Simulation summary

| Crystal | Symmetry | Case | Theory | Surface energy σ [J/m²] |
|---|---|---|---|---|
| VTa$_{3}$P$_{4}$ | Pmm2 | (2 1 2) slab | r2SCAN | 2.28 |
| Hf3As2 | Pnma | (013) surface | r2SCAN | 1.44 |